With r2SCAN+SOC, we obtain for the (001) face of HfIn2 (No. 141) (d_slab = 20.1 Å) a vacuum work function of 3.90 eV.

With DFT (LDA), we obtain for the (001) face of Ba2ScO4 (No. 139) (d_slab = 6.6 Å) a vacuum work function of 4.41 eV.